Calculated properties

Formula, Case, Theory, Remark, Result
oxidative attack of H₂O₂ on the Ga–Sb bond of the GaCl₂(H₂O)–SbH₂ cluster model of GaSb in water, "3 further explicit waters, etchant at 1 mol/L, an alternative to the lowest path found, one-step oxidation", LC-ωPBE-D3(BJ)/SMD//B3LYP-D4, "this method missed its lab check; the metal has fewer neighbors than in many solids, so may react far more easily than its film; the metal may hold too few waters; ωB97M-V's barriers on metals are below measured ones", activation free energy at 25 °C (largest rise from the reactants or any earlier minimum) 137.8 kJ/mol
Si–O bond cleavage in Si(OH)₃-OSiH₃ (a cluster model of SiO₂) by HF₂⁻ in aqueous solution, "3 further explicit waters, etchant at 1 mol/L, associative path", r²SCAN-D4/SMD//B3LYP-D4, this method missed its lab check, activation free energy at 25 °C (largest rise from the reactants or any earlier minimum) 34.9 kJ/mol; log10(k_Eyring/s⁻¹) per bond at 25 °C with 1 mol/L etchant 6.7
"Si-N hydrolysis in SiF₃-N(SiH₃)₂ (SiN cluster model, aqueous, F⁻-assisted)", "3 further explicit waters, etchant at 1 mol/L, an alternative to the lowest path found, associative path", r²SCAN-D4/SMD//B3LYP-D4, this method missed its lab check; ωB97M-V's Si-N barriers are far below those from measured etch rates, activation free energy at 25 °C (largest rise from the reactants or any earlier minimum) 70.5 kJ/mol
"aqueous cleavage of the Si-O bond of SiF-O at a corner of the cage Si4O6, whose other corners bear H (a cluster model of SiO2) by F⁻", "3 further explicit waters, etchant at 1 mol/L, an alternative to the lowest path found, associative path", PBE0-D3(BJ)/SMD//B3LYP-D4, this method missed its lab check, activation free energy at 25 °C (largest rise from the reactants or any earlier minimum) 44.3 kJ/mol
Si–Si bond rupture in aqueous medium with HF₂⁻ as the etching species (silicon represented by the cluster Si(OH)₃–SiH₃), "4 further explicit waters, etchant at 1 mol/L, associative path", PBE0-D3(BJ)/SMD//B3LYP-D4, this method missed its lab check, activation free energy at 25 °C (largest rise from the reactants or any earlier minimum) 50.7 kJ/mol; log10(k_Eyring/s⁻¹) per bond at 25 °C with 1 mol/L etchant 3.9
"Si nitride Si-N bond cleavage by HF + H₃O⁺ (Si(NHSiH₃)₂F-NHSiH₃ cluster, water as solvent)", "3 further explicit waters, etchant at 1 mol/L, its parts already together, an alternative to the lowest path found, associative path", ωB97M-V/SMD//B3LYP-D4, this method missed its lab check; ωB97M-V's Si-N barriers are far below those from measured etch rates, activation free energy at 25 °C (largest rise from the reactants or any earlier minimum) 38.4 kJ/mol
Si–O bond hydrolysis of Si(OH)₃-OH in water, "3 further explicit waters, in pure water, an alternative to the lowest path found, associative path", ωB97M-V/SMD//B3LYP-D4, this method missed its lab check, activation free energy at 25 °C (largest rise from the reactants or any earlier minimum) 93.1 kJ/mol
aqueous hydrolysis of the silicon–nitrogen bond by H2O in silicon nitride modeled as the Si(NHSiH₃)F₂-NHSiH₃ cluster, "3 further explicit waters, in pure water, associative path", r²SCAN-D4/SMD//B3LYP-D4, this method missed its lab check; ωB97M-V's Si-N barriers are far below those from measured etch rates, activation free energy at 25 °C (largest rise from the reactants or any earlier minimum) 31.0 kJ/mol; log10 of the pseudo-first-order Eyring rate constant per bond in s⁻¹ at 25 °C in pure water 7.4
aqueous cleavage of the Si-O bond of SiF2-O in the ring SiF2O(SiH2O)4 (a cluster model of SiO2) by water, "3 further explicit waters, in pure water, an alternative to the lowest path found, associative path", PBE0-D3(BJ)/SMD//B3LYP-D4, this method missed its lab check, activation free energy at 25 °C (largest rise from the reactants or any earlier minimum) 41.9 kJ/mol
"Si nitride Si-N bond cleavage by HF + H₃O⁺ (SiF₃-NH₂ cluster, water as solvent)", "3 further explicit waters, etchant at 1 mol/L, its parts already together, a second alternative to the lowest path found, associative path", PBE0-D3(BJ)/SMD//B3LYP-D4, "this method missed its lab check; rough, as a constrained structure stands in for a saddle; ωB97M-V's Si-N barriers are far below those from measured etch rates", activation free energy at 25 °C (largest rise from the reactants or any earlier minimum) 75.6 kJ/mol
the aqueous cleavage of the Si-C bond of SiF3-CH3 (a cluster model of a low-k organosilicate) by acid hydrolysis with H3O⁺, "6 further explicit waters, etchant at 1 mol/L, associative path", ωB97M-V/C-PCM//B3LYP-D4, "this method missed its lab check; probably too high, as the hydronium must stay beside the bond", activation free energy at 25 °C (largest rise from the reactants or any earlier minimum) 169.2 kJ/mol; log10(k_Eyring/s⁻¹) per bond at 25 °C with 1 mol/L etchant -16.9
Si-Cl cleavage by HF₂⁻(aq) in Si(OH)₃-Cl, "3 further explicit waters, etchant at 1 mol/L, associative path", DLPNO-CCSD(T)/CBS//B3LYP-D4 plus ωB97M-V/SMD solvation, this method missed its lab check, activation free energy at 25 °C (largest rise from the reactants or any earlier minimum) 30.2 kJ/mol; log10(k_Eyring/s⁻¹) per bond at 25 °C with 1 mol/L etchant 7.5